Computed values

bare (110)-oriented tungsten surface, surface W atom (bonded to 10 W, and to O of the adsorbate; 0.1 Å above the adsorbate-free surface's top heavy atom; one of 2 alike) beside intact adsorbed CO2, adsorbate coverage of 0.88 per nm² / r2SCAN on r2SCAN+rVV10 geometries (remark: at best metastable, as a reacted form is lower) / Bader effective charge of tungsten in the ground state: 0.23 e / Bader atomic charge q(W) in the core-hole final state, hole charge counted: -0.31 e